Simulation summary

PBEsol on r2SCAN+rVV10 geometries gives a hexagonal wurtzite Al₀.₆₇Sc₀.₃₃N(0001) slab between the Ti-terminated (111) surfaces of two TiN electrodes shorted together (8 cation planes thick, ordered alloy with zigzag chains of the rarer cation, rock-salt TiN strained to fit the film, abrupt single-domain model) (remark: not checked against measurements; the electrode is strained by up to 5.6%) an out-of-plane electric field Ez inside the film (negative if antiparallel to P) of 5.4 MV/cm.
self-consistent HSE06 on r2SCAN+rVV10 geometries predicts that a zero-bias junction of FE Hf₀.₅Zr₀.₅O₂(001) (Pca2_1) with N-terminated MoN(0001) on both sides (8 cation planes thick, ordered alloy, NiAs-type MoN strained to fit the film, abrupt single-domain model, polarization counted from cubic fluorite) (remark: not checked against measurements; the electrode is strained by up to 8.1%; an electrode reconstructed; a hybrid is unreliable in the metal) has an out-of-plane electric field Ez inside the film (negative if antiparallel to P) of 2.3 MV/cm.
PBEsol on r2SCAN+rVV10 geometries predicts that the Mo(110)/w-Al₀.₆₇Sc₀.₃₃N(0001)/Mo(110) capacitor in short circuit (6 cation planes thick, ordered alloy with zigzag chains of the rarer cation, bcc Mo strained to fit the film, abrupt single-domain model) (remark: not checked against measurements; the film is so thin that its interfaces distort its middle) has an out-of-plane electric field Ez inside the film (negative if antiparallel to P) of 3.8 MV/cm.
TASK on r2SCAN+rVV10 geometries predicts that a shorted capacitor of tetragonal (P4mm) KNbO3 (001) between Pt(001) electrodes (17 cation planes thick, ending in NbO2, fcc Pt strained to fit the film, abrupt single-domain model) (remark: not checked against measurements; sensitive to the k-mesh; carriers spilled into the film in r2SCAN+rVV10, so barriers and fields reflect a pinned band edge, not the interface) has an out-of-plane electric field Ez inside the film (negative if antiparallel to P) of -1.9 MV/cm.